DFT results

Compound  Symmetry  Case  Method  Remark  Result
NbSiC2  P3m1, #156  under biaxial strain of +1.2% in the (11-20) plane  PET-OMat-S (machine-learned potential)  -  average volume per atom 13 Å³/atom
LaZnSbO  P4/nmm  -  PBE  -  single-crystal elastic constant C44 9.70 GPa; polycrystalline Poisson's ratio ν (Hill average) 0.341; longitudinal sound velocity v_l (polycrystalline) 3.656 km/s; isotropic aggregate V_S 1.796 km/s; Debye temperature from elastic wave velocities 215.1 K
rocksalt LaAs  -  -  LDA  doubtful  DOS within ~0.2 eV of E_F 0.131 states/eV per atom
Nb2CN  P4/mmm  -  r2SCAN  -  a 3.143 angstrom; c 4.448 angstrom; mass density 8.008 g cm⁻³; average nearest-neighbor distance ⟨d_NN⟩ 2.222 angstrom; min. N–1NN distance 2.222 angstrom; largest N–ligand distance in the first coordination shell 2.224 angstrom